DFT results

With r²SCAN, we obtain for monoclinic C$_{22}$H$_{18}$N$_2$O$_2$S$_4$ (P2$_1$/c, no. 14) (under 2 GPa) a computed E$_{gap}$ of 1.4 eV.